| Compound | Case | Method | Remark | Result |
|---|---|---|---|---|
| clean β-Si3N4 (0001) surface after reconstruction | one impact of a neutral 5 eV Cl atom, 0 K slab, normal-incidence trajectory whose line lies 1.78 Å from N 0.8 Å under the top and 0.46 Å from Si 1.9 Å under the top, taken at the projectile's force maximum | r2SCAN molecular dynamics | one trajectory, not a mean | force F exerted on the projectile 13.5 eV/Å; separation between the projectile and its nearest Si neighbour 1.84 Å; projectile depth coordinate measured from the host's highest atom (positive into the solid) 0.15 Å |
| F-Si(100)(2×1) with one Si-F bond on each dimer atom | one impact of a neutral 75 eV Ar atom, incidence angle 0° from the normal, aiming point displaced 0.1 Å from the centre of the widest gap between the outermost atoms, closest approach of the incident line 1.89 Å to Si 1.2 Å down and 0.15 Å to Si 2.5 Å down from the top, substrate temperature 0 K, at the moment of largest force on the projectile | r2SCAN molecular dynamics | one trajectory, not a mean | force F exerted on the projectile 115.1 eV/Å; separation between the projectile and its nearest Si neighbour 1.27 Å; projectile's kinetic energy 25.35 eV |
| initially bare monoclinic HfO2(-111), after adding 10.7 HF per nm² | one impact of a neutral 25 eV Ar atom, incident along the normal, on a line that passes 1.26 Å from H 0.3 Å below the top and 1.79 Å from F 0.2 Å below the top, slab at 0 K, at the moment of the greatest force on the projectile | r2SCAN molecular dynamics | one trajectory, not a mean | force F exerted on the projectile 19.2 eV/Å; separation between the projectile and its nearest F neighbour 1.69 Å; projectile depth coordinate measured from the host's highest atom (positive into the solid) 0.88 Å |